Formula & Case & Theory & Remark & Isotropic ¹¹⁵In hyperfine coupling [MHz] & Principal ¹¹⁵In hyperfine value (smallest in size) [MHz] & Principal ¹¹⁵In hyperfine value (middle in size) [MHz] & Principal ¹¹⁵In hyperfine value (largest in size) [MHz] \\
\hline
amorphous InGaZnO4 (cooled at 270 K/ps) & In atom (neighbours O at 2.15, 2.26, 2.30 and 2.31 Å; nearest metal Zn at 3.13 Å; 3.27 Å from the defect) with the most spin in its sphere at an O vacancy holding one H (charge 0; as H on metal; the missing O was bonded to 2 In and 1 Ga; nearest metals Ga at 1.7 Å, In at 2.3 Å, In at 3.3 Å, Ga at 3.5 Å and Zn at 3.7 Å) & HSE06 on r²SCAN geometries & not checked against measurements; a learned potential made the glass; this method's Ga and In couplings were 30 to 70% too small in two measured radicals; the isotropic part lacks core polarization; this form is never the stable one in HSE06 & 7475 & 7385 & 7395 & 7647 \\